{"formula": "alpha-Al₂O₃", "case": "zirconium-on-aluminum substitution adjacent to a zinc-on-aluminum substitution, charge +1, spin 1/2, about C1 symmetry, nucleus: O with 3 Al at 1.86 to 2.02 Å, with the most spin", "xc": "hybrid DFT (HSE06)", "¹⁷O A-tensor eigenvalue of smallest magnitude [MHz]": 59.8, "¹⁷O HFC principal value A_ii (second largest in magnitude) [MHz]": 60.0, "¹⁷O principal hyperfine coupling constant (largest in magnitude) [MHz]": -262, "core contribution to the ¹⁷O Fermi contact term [MHz]": 90.5}
{"formula": "monoclinic ZrO2", "sg": "P21/c", "case": "Cl on O's site next to La on Zr's site, charge -1, spin 1/2, on the O site with 3 Zr at a mean 2.09 Å, about C1 symmetry, nucleus: O with 4 Zr at 2.13 to 2.23 Å, 2.13 Å from the atom with the most spin", "xc": "hybrid DFT (HSE06)", "¹⁷O A-tensor eigenvalue of smallest magnitude [MHz]": 2.73, "¹⁷O HFC principal value A_ii (second largest in magnitude) [MHz]": 4.07, "¹⁷O principal hyperfine coupling constant (largest in magnitude) [MHz]": -6.03, "core contribution to the ¹⁷O Fermi contact term [MHz]": 0.85}
{"formula": "baddeleyite-type HfO₂", "case": "tungsten-on-hafnium substitution adjacent to a tin-on-hafnium substitution, charge +1, spin 1/2, about C1 symmetry, nucleus: O with 1 W at 2.01 Å and 2 Hf at 2.17 to 2.24 Å, 2.01 Å from the atom with the most spin", "xc": "hybrid DFT (HSE06)", "¹⁷O A-tensor eigenvalue of smallest magnitude [MHz]": 6.20, "¹⁷O HFC principal value A_ii (second largest in magnitude) [MHz]": 7.58, "¹⁷O principal hyperfine coupling constant (largest in magnitude) [MHz]": -12.5, "core contribution to the ¹⁷O Fermi contact term [MHz]": 3.00}
{"formula": "HfZrO4", "sg": "Pc", "case": "La on Hf's site next to Y on Zr's site, polar orthorhombic phase, Hf and Zr in alternate (001) planes, charge -1, spin 1/2, about C1 symmetry, nucleus: O with 2 Hf at 2.05 to 2.12 Å and 1 Zr at 2.17 Å, 2.71 Å from the atom with the most spin", "xc": "hybrid DFT (HSE06)", "remark": "this charge is never the stable one; the defect's images may have set the spin's place", "¹⁷O A-tensor eigenvalue of smallest magnitude [MHz]": 0.50, "¹⁷O HFC principal value A_ii (second largest in magnitude) [MHz]": 0.66, "¹⁷O principal hyperfine coupling constant (largest in magnitude) [MHz]": -16.9, "core contribution to the ¹⁷O Fermi contact term [MHz]": 4.83}
{"formula": "beta-Ga₂O₃", "sg": "C2/m, monoclinic", "case": "zinc-on-gallium substitution adjacent to an iron-on-gallium substitution, charge +1, spin 3/2, on the Ga site with 4 O at a mean 1.84 Å and the Ga site with 6 O at a mean 2.00 Å, about C1 symmetry, nucleus: O with 1 Fe at 1.81 Å and 2 Ga at 1.93 to 2.07 Å, 1.81 Å from the atom with the most spin", "xc": "hybrid DFT (HSE06)", "remark": "the ground state is unsure", "¹⁷O A-tensor eigenvalue of smallest magnitude [MHz]": 8.26, "¹⁷O HFC principal value A_ii (second largest in magnitude) [MHz]": -8.95, "¹⁷O principal hyperfine coupling constant (largest in magnitude) [MHz]": -21.2, "core contribution to the ¹⁷O Fermi contact term [MHz]": 2.28}
{"formula": "α-quartz SiO₂", "case": "sulfur-on-oxygen substitution adjacent to a gallium-on-silicon substitution, charge +2, spin 1/2, about C1 symmetry, nucleus: O with 1 S at 1.58 Å and 1 Si at 1.74 Å, 1.58 Å from the atom with the most spin", "xc": "hybrid DFT (HSE06)", "¹⁷O A-tensor eigenvalue of smallest magnitude [MHz]": 9.40, "¹⁷O HFC principal value A_ii (second largest in magnitude) [MHz]": 10.3, "¹⁷O principal hyperfine coupling constant (largest in magnitude) [MHz]": -83.6, "core contribution to the ¹⁷O Fermi contact term [MHz]": 25.7}